crystal, space group, system, theory, remark, result
gas-phase reaction Sn(tBu)4 → Sn(tBu)3 + tBu, -, -, ωB97M-V//PBE0-D3(BJ), -, bond dissociation enthalpy at 298 K 245.3 kJ/mol; Gibbs free energy of reaction at 298 K and 1 bar 175 kJ/mol; Gibbs free energy of reaction at 500 K and 1 bar 128 kJ/mol; Gibbs free energy of reaction at 700 K and 1 bar 83 kJ/mol
InGaZnO4 (R3m) with Sb on 6.25% of the Zn sites (7.7×10²⁰ cm⁻³), -, "crystal with Ga and Zn in separate layers, periodic array of neutral dopants, at the undoped r2SCAN lattice, site symmetry m, no spin-orbit coupling", r²SCAN, the same calculation in HSE06 missed its lab check, electron conductivity effective mass 0.450 m0; ω_p (unscreened) 1.53 eV
gas-phase dissociative electron attachment e⁻ + SH(NMe2) → S(NMe2) + H⁻, -, -, ωB97M-V//ωB97X-D3(BJ), not checked against measurements, "E_th (thermochemical, 0 K) 2.16 eV"
the gas-phase dissociative ionization e⁻ + TiF4(AsH3) → TiF4 + AsH3⁺ + 2 e⁻, -, -, PBE0-D3(BJ)//ωB97X-D3(BJ), not checked against measurements, "E_th (thermochemical, 0 K) 9.83 eV"
amorphous form of Ga2O3, -, "O atom (bonded to 3 Ga; 3.84 Å from the defect) at an O vacancy holding two H (charge +2; as one H on metal and a hydroxyl; the missing O was bonded to 4 Ga; nearest metals Ga at 1.8 Å, Ga at 2.1 Å, Ga at 2.2 Å, Ga at 2.4 Å and Ga at 3.3 Å)", r²SCAN, "not checked against measurements; a learned potential made the glass; without the cell's charged background, about 0.2 eV higher per unit of positive charge; with the core hole its sign may differ", "initial-state O 1s core-level binding energy shift relative to the O average in the defect-free film 0.13 eV; O 1s binding energy shift without final-state effects, relative to the same atom in the absence of the defect 0.15 eV"
clean TiN(100), -, "reaction [C2H6N]* + Mo(PhEt)2 → [C2H6N]Mo(PhEt)* + PhEt (Mo(PhEt)2 = bis(ethylbenzene)molybdenum) at a full inhibitor layer of bis(dimethylamino)dimethylsilane (bound by SiMe2(NMe2)2 → SiC4H12N* + C2H6N*; 1.1 per nm²), 1.78 nm² cell, gas at 10 Pa", transition-state theory on r2SCAN+rVV10, "not checked against measurements; a structure isn't fully relaxed; from a constrained structure, not a true saddle; the true top may be higher; with estimated vibrations", "log₁₀ of the net reaction rate per surface site (s⁻¹) at 150 °C, side reactions ignored -17.3; log₁₀ of the net reaction rate per surface site (s⁻¹) at 250 °C, side reactions ignored -14.4; log₁₀ of the net reaction rate per surface site (s⁻¹) at 350 °C, side reactions ignored -12.3"
boron-doped Si3Ge (P-4m2) containing 7.5×10²⁰ cm⁻³ of substitutional B_Ge (6.25% of that sublattice), -, "ordered alloy, periodic array of neutral dopants, at the undoped r2SCAN lattice, no spin-orbit coupling", LAK on r2SCAN geometries, not checked against measurements, "root-mean-square matrix element for hole scattering by dopants, multiplied by the cell volume, at wavevector transfer 0.57 Å⁻¹ and 0.32 eV from the band edge 37 eV Å³"
anatase titanium(IV) oxide, I41/amd, "N_O–H_i, charge 0, atom: Ti with 5 O at 1.89 to 2.01 Å, 1 N at 2.00 Å and 1 H at 2.38 Å, 2.0 Å from the defect", r²SCAN, -, net Bader charge on Ti in the ground state 2.29 e; Ti Bader charge variation ΔQ with respect to the perfect lattice -0.04 e
non-crystalline SiO2 having 1.4 free OH groups per nm² of surface, -, "recoil ejection of OH from the surface, kick along the outward normal to the group OH as a whole, which has 1 O-Si bond to the surface and whose O lies 0.11 Å below the highest atom, 1.45 nm² cell at 0 K", r2SCAN molecular dynamics, not checked against measurements; a learned potential made the glass, estimated outward kinetic energy of the ejected OH after a recoil of 8.042 eV 0.02 eV; estimated outward kinetic energy of the ejected OH after a recoil of 8.484 eV 0.74 eV
[Zn(C5H8NO2)(H2O)4]⁺ in aqueous solution, -, "octahedral, singlet, ligand bound by 1 amine N and 1 carboxyl O; ligand, in any protonation state: L-prolinate", B3LYP-D4/C-PCM with no outer waters, -, oxygen–hydrogen bond length for the most positive hydrogen 0.971 Å; zero-point energy 607.8 kJ/mol; coordination number of zinc 6
Si(100)-(2×1):H with one H per dimer atom, -, "etch step (*Si)2(*SiH)SiH + NF2(g) → (*Si)2(*SiH)Si• + NHF2(g) (NF2• taking H), 1.18 nm² cell", HSE06-D3(BJ)//r2SCAN+rVV10, "its k-points omit Γ, so the gap may be too wide", "calculated E_gap (thin slab, incl. surface states, before reaction) 2.12 eV; slab valence band maximum (VBM) including surface states, relative to vacuum, before reaction -5.50 eV; slab LUMO energy vs. vacuum before the reaction step -3.38 eV; calculated thin-slab energy gap at the reaction saddle point, taking surface states into account 1.46 eV; calculated thin-slab band gap including surface states after the reaction step and removal of any gaseous product 1.47 eV; E_HOMO − E_vac of the slab (after the step, any gaseous product desorbed) -5.28 eV"
Cu3Al, Pmmn, "C_i, with the a axis shorter than b", RPBE + defect scattering theory, not checked against measurements, direction-averaged residual resistivity per atomic percent in the dilute limit 11.4 μΩ cm per at.%
the gas-phase reaction In(NMe2)2(OH) → In(NMe2)2 + OH, -, -, r2SCAN-D4//PBE0-D3(BJ), not checked against measurements, bond dissociation enthalpy at 298 K 323.6 kJ/mol
an isolated pair of neutral H and O atoms, -, "lowest electronic state found, head-on collision, by centre-of-mass energy", scalar-relativistic LDA, not checked against measurements, turning-point distance for a collision energy of 1 eV 0.647 Å; turning-point distance for a collision energy of 3 eV 0.616 Å; turning-point distance for a collision energy of 10 eV 0.542 Å; turning-point distance for a collision energy of 30 eV 0.4357 Å; turning-point distance for a collision energy of 100 eV 0.2949 Å; turning-point distance for a collision energy of 300 eV 0.1718 Å
ZrN, Fm-3m, "slip by 1/2[1-10] on (110), under 3% tensile strain along the plane's normal, counting the work against that constant stress", r²SCAN, not checked against measurements, "unstable stacking energy, atoms relaxed only perpendicular to the fault plane 952 mJ/m²; u_max/u_slip on the γ-line, with relaxation only perpendicular to the slip plane 0.31; theoretical shear strength from the maximum slope of the γ-surface slip path, with relaxation only perpendicular to the slip plane 16.95 GPa"
amorphous In-Ga-Zn oxide (In:Ga:Zn = 3:1:1), -, "O atom (bonded to 1 In, 1 Ga and 1 Zn; 2.92 Å from the defect) at an O vacancy (charge 0; the missing O was bonded to 3 In; nearest metals In at 1.7 Å, In at 2.0 Å, In at 2.6 Å, Zn at 3.3 Å and In at 3.6 Å)", HSE06 on r2SCAN geometries, such values missed their lab check; a learned potential made the glass, C_Q (e²qQ/h) of ¹⁷O 3.52 MHz
diamond-cubic germanium, -, "O_Ge, net spin 1 μB at charge -1 and 0 μB at charge -2", HISS, it has rearranged away from the named sites; such values missed their lab check, "reorganisation energy λ for q = -1, starting at the q = -2 equilibrium geometry 0.15 eV; electron–phonon coupling strength (Huang–Rhys factor) in charge state -1, from the geometry of charge state -2 11; effective phonon energy ħΩ in charge state -1, along the -1/-2 configuration coordinate 14 meV; reorganisation energy λ for q = -2, starting at the q = -1 equilibrium geometry 0.14 eV; electron–phonon coupling strength (Huang–Rhys factor) in charge state -2, from the geometry of charge state -1 11; effective phonon energy ħΩ in charge state -2, along the -1/-2 configuration coordinate 13 meV"
"freestanding ZrO2 membrane with (011) faces and 8 cation layers, derived from the monoclinic P21/c polymorph", -, with 3 HCl taken up on each face per 38 Å² cell, PBEsol on r2SCAN+rVV10 geometries, not checked against measurements, "surface energy γ (mean of both faces, relative to the crystal and free HCl at 0 K) -0.34 J m-2; energy above the monoclinic bulk (space group P21/c), with HCl referenced to the free molecule at 0 K -100.8 meV per cation; average adsorption energy E_ads per HCl molecule, referenced to the clean slab (negative if favourable) -1.445 eV"
reaction SiH3I(g) + e⁻ → SiH3⁺(g) + I⁻(g) + e⁻, -, -, B2GP-PLYP-D3(BJ)//ωB97X-D3(BJ), not checked against measurements, "E_th (thermochemical, 0 K) 8.20 eV"
gaseous Mo(CO)6, -, name: hexacarbonylmolybdenum, B2GP-PLYP-D3(BJ)//ωB97X-D3(BJ), this method's mean absolute error is over its lab check's limit, adiabatic ionization energy 8.51 eV
gas-phase dissociation MgCl(NEt2) → MgCl + NEt2, -, -, PBE0-D3(BJ)//ωB97X-D3(BJ), not checked against measurements, bond dissociation energy D_0 2.82 eV
La4C5Cl2, C2/m, "r2SCAN structure, axes b < c < a", HSE06 + Boltzmann transport with a constant mean free path, the same calculation in r2SCAN missed its lab check, directionally averaged low-field Hall coefficient R_0 at T = 295 K -4.71 ×10⁻¹⁰ m³/C
amorphous In-Ga-Zn-O (In:Ga:Zn = 1:4:1), -, "O atom (bonded to 3 Ga; 2.66 Å from the defect) at interstitial H (charge -1; as a hydroxyl; nearest metals Ga at 2.4 Å, Ga at 2.4 Å, Ga at 2.4 Å, Ga at 2.5 Å and Ga at 2.8 Å)", HSE06 on r2SCAN geometries, "such values missed their lab check; a learned potential made the glass; it may ionize in a larger cell; metals trap two of the electrons, and in HSE06 such forms are almost never as stable as charge +1", C_Q (e²qQ/h) of ¹⁷O 6.20 MHz
4H-carborundum, -, "Sn_Si, 4H polytype, hexagonal (h) Si site, neutral, 1e20 defects/cm³", HSE06 (partly with r2SCAN force constants) + T-matrix and Boltzmann transport, "the same calculation in r2SCAN missed its lab check; from a small supercell, whose images affect the defect strongly", mode-averaged phonon scattering rate at 2 THz due solely to defect-induced mass disorder 0.96 ns⁻¹; mode-averaged phonon scattering rate at 3 THz due solely to defect-induced mass disorder 7.5 ns⁻¹; mode-averaged phonon scattering rate at 4 THz due solely to defect-induced mass disorder 52 ns⁻¹; mode-averaged phonon scattering rate at 6 THz due solely to defect-induced mass disorder 330 ns⁻¹; mode-averaged phonon scattering rate at 8 THz due solely to defect-induced mass disorder 79 ns⁻¹; mode-averaged phonon scattering rate at 12 THz due solely to defect-induced mass disorder 66 ns⁻¹
4H polytype of SiC (P6₃mc) with indium substituted for 2.08% of its carbon atoms (1.0×10²¹ dopants per cm³), -, "periodic array of neutral dopants, site beside 4 Si (hexagonal), at the undoped r2SCAN lattice, site symmetry 3m, no spin-orbit coupling", HSE06 on r2SCAN geometries, "not checked against measurements; another form is close in energy, and other methods may prefer it", calculated mean energy of the lowest minority-spin impurity band in the gap (above the valence band edge) 1.40 eV; calculated bottom of the lowest minority-spin impurity band in the gap (above the valence band edge) 1.34 eV; calculated top of the lowest minority-spin impurity band in the gap (above the valence band edge) 1.41 eV; occupancy of the lowest minority-spin impurity band in the band gap 100 %; share on In of the lowest minority-spin impurity band in the gap 31 %; fraction of the lowest minority-spin in-gap impurity band localized on the neighbors of In 26 %
wurtzite Al0.67Sc0.33N(0001) thin-film capacitor with its top and bottom Pt(111) electrodes shorted together, -, "8 cation planes thick, ordered alloy with zigzag chains of the rarer cation, fcc Pt strained to fit the film, abrupt single-domain model, with Al in place of all the outermost cations at its top interface", TASK on r2SCAN+rVV10 geometries, "not checked against measurements; such voltages were far off in lab checks, mostly with the wrong sign", "built-in voltage V_bi (top minus bottom electron barrier, D = 0) -0.01 V"
gas-phase dissociation Al(vinyl)2⁺ → Al(vinyl) + C2H3⁺, -, -, ωB97M-V//ωB97X-D3(BJ), not checked against measurements, 0 K dissociation energy 4.44 eV
wurtzite gallium mononitride, -, "Ge_N, charge +2, spin 3/2, about C3v symmetry, nucleus: Ge with 4 Ga at 2.39 to 2.41 Å, part of the defect and with the most spin", r2SCAN on HSE06 geometries, -, nuclear quadrupole coupling constant C_Q of ⁷³Ge 0.27 MHz; ∫(ρ↑ − ρ↓) dV over the atom's Voronoi cell 1.222 electrons
Al, Fm-3m, Ni on Al's site, RPBE + defect scattering theory, -, residual resistivity per atomic percent in the dilute limit 1.81 μΩ cm per at.%
low-density amorphous InGaZnO4 (5.53 g/cm³), -, "O atom (bonded to 2 In, 1 Ga and 1 Zn; 3.10 Å from the defect) at an O vacancy (charge 0; the missing O was bonded to 2 In and 1 Ga; nearest metals Ga at 1.2 Å, In at 1.8 Å, In at 2.6 Å, Ga at 3.3 Å and Zn at 3.6 Å)", r²SCAN, such values missed their lab check; a learned potential made the glass, C_Q (e²qQ/h) of ¹⁷O -3.12 MHz; η_Q 0.53
amorphous InZnO_x (In/Zn = 1/3), -, "O atom (bonded to 1 In and 3 Zn at 1.92 to 2.16 Å), defect-free, quenched sample 2", HSE06 on r2SCAN geometries, such values missed their lab check; a learned potential made the glass, C_Q (e²qQ/h) of ¹⁷O -1.10 MHz
"decomposition of adsorbed SiHN(C(CH3)(NCH3))(CH3) to adsorbed N,N'-dimethylacetamidinate and adsorbed SiH over the Ni/Si-terminated (111) surface of NiSi", -, "Me-amd: N,N'-dimethylacetamidinate", r2SCAN+rVV10//rev-vdW-DF2, not checked against measurements; the surface itself rearranges, energy of reaction with all species adsorbed separately -0.87 eV